We ran r²SCAN on Sr2Pt4Sb3As in P-4m2 and found that its avg. Bader charge (Sr) is 1.45 e, its avg. Bader charge (Pt) is -0.97 e, its avg. Bader charge (Sb) is 0.35 e and its avg. Bader charge (As) is -0.07 e. We ran r²SCAN+rVV10 on Li3LaY2Te6 in C2/m and found that its avg. Bader charge (Li) is 0.91 e, its avg. Bader charge (La) is 1.73 e, its avg. Bader charge (Y) is 1.87 e and its avg. Bader charge (Te) is -1.36 e. When Tl8HfMo6O24 in C2/m is calculated with r²SCAN, the avg. Bader charge (Tl) is 0.85 e, the avg. Bader charge (Hf) is 2.79 e, the avg. Bader charge (Mo) is 2.68 e and the avg. Bader charge (O) is -1.07 e. We ran r²SCAN on Ti2V4As3N3 in C2/c and found that its avg. Bader charge (Ti) is 1.63 e, its avg. Bader charge (V) is 1.32 e, its avg. Bader charge (As) is -1.06 e and its avg. Bader charge (N) is -1.78 e. We ran r²SCAN on Cs2ZnZr2F12·6H2O in P21/c and found that its avg. Bader charge (Cs) is 0.94 e, its avg. Bader charge (Zn) is 1.46 e, its avg. Bader charge (Zr) is 2.87 e, its avg. Bader charge (O) is -1.25 e, its avg. Bader charge (H) is 0.65 e and its avg. Bader charge (F) is -0.78 e. When WNi4Pd3 in I4/mmm is calculated with r²SCAN, the avg. Bader charge (W) is 0.94 e, the avg. Bader charge (Ni) is 0.02 e and the avg. Bader charge (Pd) is -0.34 e. When Ra2Fe2OSe2F2 in I4/mmm is calculated with r²SCAN, the avg. Bader charge (Ra) is 1.62 e, the avg. Bader charge (Fe) is 1.15 e, the avg. Bader charge (O) is -1.35 e, the avg. Bader charge (Se) is -1.22 e and the avg. Bader charge (F) is -0.87 e. We ran r²SCAN on antiperovskite Lu3AlC in Pm-3m and found that its avg. Bader charge (Lu) is 1.49 e, its avg. Bader charge (Al) is -2.13 e and its avg. Bader charge (C) is -2.34 e. We ran r²SCAN on Ti2TaV2B6 in Cmmm and found that its avg. Bader charge (Ti) is 1.39 e, its avg. Bader charge (Ta) is 1.57 e, its avg. Bader charge (V) is 0.98 e and its avg. Bader charge (B) is -1.05 e. When CsLiHgS2 in Cmme is calculated with r²SCAN+rVV10, the avg. Bader charge (Cs) is 0.82 e, the avg. Bader charge (Li) is 0.88 e, the avg. Bader charge (Hg) is 0.38 e and the avg. Bader charge (S) is -1.04 e. We ran r²SCAN on Y2NiIr3P4 in P-4m2 and found that its avg. Bader charge (Y) is 1.79 e, its avg. Bader charge (Ni) is 0.06 e, its avg. Bader charge (Ir) is -0.80 e and its avg. Bader charge (P) is -0.31 e. We ran r²SCAN on La12Co5Sn in Immm and found that its avg. Bader charge (La) is 0.77 e, its avg. Bader charge (Co) is -1.47 e and its avg. Bader charge (Sn) is -1.88 e. We ran r²SCAN+U on manganese selenite (MnSeO3) in Pnma and found that its avg. Bader charge (Mn) is 1.58 e, its avg. Bader charge (Se) is 2.05 e and its avg. Bader charge (O) is -1.21 e. We ran r²SCAN on La2Ni15Rh2 in R-3m and found that its avg. Bader charge (La) is 1.49 e, its avg. Bader charge (Ni) is -0.15 e and its avg. Bader charge (Rh) is -0.33 e. When Ir4ZnB3 in Pmmm is calculated with r²SCAN, the avg. Bader charge (Ir) is -0.37 e, the avg. Bader charge (Zn) is 0.61 e and the avg. Bader charge (B) is 0.29 e. When brucite Mg(OH)2 in P-3m1 is calculated with r²SCAN+rVV10, the avg. Bader charge (Mg) is 1.76 e, the avg. Bader charge (O) is -1.45 e and the avg. Bader charge (H) is 0.57 e. When C13H12N4O2S2 in P-1 is calculated with r²SCAN+rVV10, the avg. Bader charge (C) is 0.30 e, the avg. Bader charge (H) is 0.08 e, the avg. Bader charge (O) is -0.97 e, the avg. Bader charge (N) is -0.83 e and the avg. Bader charge (S) is 0.25 e. When Fe2Rh6Ir in C2/m is calculated with r²SCAN, the avg. Bader charge (Fe) is 0.67 e, the avg. Bader charge (Rh) is -0.20 e and the avg. Bader charge (Ir) is -0.16 e. We ran r²SCAN on BaIn4Ge2 in P42/mnm and found that its avg. Bader charge (Ba) is 1.29 e, its avg. Bader charge (In) is 0.06 e and its avg. Bader charge (Ge) is -0.76 e. When Sr3Al2TiO9 in P-3m1 is calculated with r²SCAN, the avg. Bader charge (Sr) is 1.62 e, the avg. Bader charge (Al) is 2.60 e, the avg. Bader charge (Ti) is 2.33 e and the avg. Bader charge (O) is -1.38 e. We ran r²SCAN+U on Fr2UCl6 in P-3m1 and found that its avg. Bader charge (Fr) is 0.90 e, its avg. Bader charge (U) is 2.43 e and its avg. Bader charge (Cl) is -0.70 e. When BaCu2Ga in Pmmn is calculated with r²SCAN, the avg. Bader charge (Ba) is 1.17 e, the avg. Bader charge (Cu) is -0.40 e and the avg. Bader charge (Ga) is -0.36 e. When Ba3Pt8Cu in R3m is calculated with r²SCAN, the avg. Bader charge (Ba) is 1.26 e, the avg. Bader charge (Pt) is -0.51 e and the avg. Bader charge (Cu) is 0.30 e. When NaTlPuF6 in P-31c is calculated with r²SCAN+U, the avg. Bader charge (Na) is 0.91 e, the avg. Bader charge (Tl) is 0.92 e, the avg. Bader charge (Pu) is 2.73 e and the avg. Bader charge (F) is -0.76 e. We ran r²SCAN on Eu2OCl3 in C2/m and found that its avg. Bader charge (Eu) is 1.83 e, its avg. Bader charge (O) is -1.39 e and its avg. Bader charge (Cl) is -0.76 e. When YbCN3H3 in P63/m is calculated with r²SCAN, the avg. Bader charge (Yb) is 1.64 e, the avg. Bader charge (C) is 1.55 e, the avg. Bader charge (N) is -1.38 e and the avg. Bader charge (H) is 0.31 e. We ran r²SCAN on NbWMo4 in C2/m and found that its avg. Bader charge (Nb) is 0.68 e, its avg. Bader charge (W) is -0.20 e and its avg. Bader charge (Mo) is -0.12 e. We ran r²SCAN on Zr3Sn in Pmmn and found that its avg. Bader charge (Zr) is 0.53 e and its avg. Bader charge (Sn) is -1.59 e. When Ag2In4Ga in C2/m is calculated with r²SCAN, the avg. Bader charge (Ag) is -0.36 e, the avg. Bader charge (In) is 0.23 e and the avg. Bader charge (Ga) is -0.21 e. When Rb8I4Br3Cl in R-3m is calculated with r²SCAN+rVV10, the avg. Bader charge (Rb) is 0.83 e, the avg. Bader charge (I) is -0.81 e, the avg. Bader charge (Br) is -0.84 e and the avg. Bader charge (Cl) is -0.87 e. When CoRh2O4 in Fd-3m is calculated with r²SCAN+U, the avg. Bader charge (Co) is 1.37 e, the avg. Bader charge (Rh) is 1.36 e and the avg. Bader charge (O) is -1.02 e. When PtAuGa4 in P4/mmm is calculated with r²SCAN, the avg. Bader charge (Pt) is -1.40 e, the avg. Bader charge (Au) is -1.17 e and the avg. Bader charge (Ga) is 0.64 e.